crystal	space group	theory	volume [Å³/atom]
RhBr3	C2/m	r2SCAN+rVV10	25.9